Ge [No. 115] / r2SCAN+rVV10 / formation enthalpy 0.2 eV/atom
CuKSe3TeY2 [No. 63] / r2SCAN+rVV10 / formation enthalpy -1.7 eV/atom
Al3CuLa4O12 [No. 2] / r²SCAN / volume per atom 11 A^3/atom
HfTaSi2 [P21/m] / r²SCAN / shear modulus 104 GPa / Young's modulus 264 GPa
CuScNb7TcO21 [P1] / r²SCAN / shear modulus 86 GPa / Young's modulus 226 GPa
NiHf11O24 [P2] / HSE / calculated VBM–CBM gap 2.6 eV
AgPd3O6 [Cmmm] / r²SCAN / largest site-resolved magnetic moment 0.31 μB / saturation magnetisation μ_0M_s 0.08 T / abs((N_↑ − N_↓)/(N_↑ + N_↓)) at E_F 18 % / energy of the lowest non-ferromagnetic order relative to the ferromagnetic state 8.4 meV per magnetic atom
Co3NiPt5 [No. 107] / r²SCAN / magnetic moment per atom 1.0 Bohr magnetons per atom